According to r²SCAN, Li2O4U (space group Pnma) has an rms vibrational amplitude of Li in the a direction at 298 K of 0.140 Å, a u_rms(Li) along b at 298 K of 0.158 Å, a u_rms,∥c(Li, 298 K) of 0.143 Å, an rms vibrational amplitude of U in the a direction at 298 K of 0.067 Å, a u_rms(U) along b at 298 K of 0.062 Å and a u_rms,∥c(U, 298 K) of 0.065 Å.
According to r²SCAN, FeSi-type RuSi (space group P2_13) has a Ru–Si nearest-neighbor distance of 2.38 Å.
At the HSE06 + spin-orbit coupling level, CaCuTe3Y (space group P2_1/m) shows an electrical conductivity per relaxation time σ/τ of the undoped material at 600 K of 0.00083 ×10¹⁸ per Ω m s and an electrical conductivity per relaxation time σ/τ of the undoped material at 900 K of 0.028 ×10¹⁸ per Ω m s.
According to r²SCAN, Ag2MgSSe3Si (space group Cm) (remark: signs depend on the cell's orientation) has a d11 of -1.0 pC/N, a d12 of -0.1 pC/N, a d13 of 1.1 pC/N, a d15 of -9.5 pC/N, a d24 of 12.3 pC/N and a d26 of 1.8 pC/N.
At the r²SCAN level, Ti3S4 (space group P63/m) shows a high-energy cut-off of the phonon spectrum of 50 meV.
According to HSE06 + spin-orbit coupling, antiperovskite Sr3SnO (space group Pm-3m) has a carrier concentration n = p in the undoped material at 300 K of 9.2e+17 per cm³, a carrier concentration n = p in the undoped material at 600 K of 4.1e+18 per cm³ and a carrier concentration n = p in the undoped material at 900 K of 1.1e+19 per cm³.
According to r²SCAN, La6MoO12 (space group R-3) (at T = 600 K) has an upper cut-off frequency enclosing 50% of the integrated spectral thermal conductivity κ(ω) for 100 nm grains of 56 cm⁻¹ and an upper cut-off frequency enclosing 90% of the integrated spectral thermal conductivity κ(ω) for 100 nm grains of 158 cm⁻¹.
At the r2SCAN+rVV10 level, Nb2NiS4Se2 (space group C2/m) (at T = 300 K) shows a cubic force at classical thermal amplitudes (% of harmonic) of 15, a four-phonon percentage of the total scattering rate of heat-carrying phonons of 4 and a coherence contribution to lattice thermal conductivity in percent of 0.00.
According to HSE06 + spin-orbit coupling, n-type carriers in As4Cd2Ge (space group Pnma) has a thermopower S with 1e+18 carriers/cm³ at 600 K of -466 μV/K, a thermopower S with 1e+19 carriers/cm³ at 600 K of -281 μV/K, a thermopower S with 1e+20 carriers/cm³ at 600 K of -151 μV/K and a thermopower S with 1e+21 carriers/cm³ at 600 K of -35 μV/K.
At the r2SCAN + spin-orbit coupling level, CuPSe (space group Pnma) (remark: The undoped crystal's own electrons and holes change the coefficient by 10 μV/K or more up to 10²¹ per cm³ at 300 K, up to 10²¹ at 600 K and up to 10²¹ at 900 K, and the second set's often at heavier doping and lower temperature too. Those values, of which some even have their sign reversed, hang on the overlap, and on giving electrons and holes the same relaxation time. r2SCAN can close a real gap) shows a c-axis electrical conductivity per relaxation time σ/τ of the undoped material at 300 K of 26 ×10¹⁸ per Ω m s, a c-axis electrical conductivity per relaxation time σ/τ of the undoped material at 600 K of 27 ×10¹⁸ per Ω m s and a c-axis electrical conductivity per relaxation time σ/τ of the undoped material at 900 K of 29 ×10¹⁸ per Ω m s.
At the HSE06 + spin-orbit coupling level, beta-Ag2Te (space group P2_1/c) shows a carrier concentration n = p in the undoped material at 300 K of 2.3e+18 per cm³, a carrier concentration n = p in the undoped material at 600 K of 8.7e+18 per cm³ and a carrier concentration n = p in the undoped material at 900 K of 1.9e+19 per cm³.
At the r2SCAN+U and HSE06 level, GeMn2O4 (space group Pbam) shows a highest polar LO phonon frequency of 682 cm⁻¹.